Computed values

At the PET-OMat-S (machine-learned potential) level, InAl3AsSb3 (Cm) shows a Debye temperature from elastic constants of 259.4 K.

According to DFT (PBEsol), MgGeS2 (No. 166) has a Debye temperature from elastic constants of 443.7 K.

At the MACE-MPA-0 (machine-learned potential) level, YNaSTe (No. 65) shows a Debye temperature from elastic constants of 284.3 K.

According to DFT (PBEsol), SrPdO3 (No. 182) has a Debye temperature from elastic constants of 378.8 K.

At the SG4 level, RbAlTe2 (No. 140) shows a Debye temperature from elastic constants of 166.7 K.

At the DFT (PBEsol) level, V4WOs (No. 65) shows a Debye temperature from elastic constants of 451.1 K.

According to DFT (PBEsol), Li4ZnN2 (No. 166) has a Debye temperature from elastic constants of 620.6 K.

At the PET-OMat-S+D3(BJ) (machine-learned potential) level, Ba2Sr2SbBr5 (No. 71) shows a Debye temperature from elastic constants of 158.6 K.